{"formula": "otherwise H-covered 4H-SiC(000-1)", "case": "reaction SiH2(g) → SiH2* (addition to dangling bonds; the Si atom bridges the two sites) at two neighbouring top atoms (bare C and bare C), 0.98 nm² cell", "xc": "r2SCAN+rVV10", "Si–C bond distance in the final state (FS) for the shorter of the two new bonds [angstrom]": 1.94, "bond length d_Si–C in the reaction product (longer of two new bonds) [angstrom]": 1.94}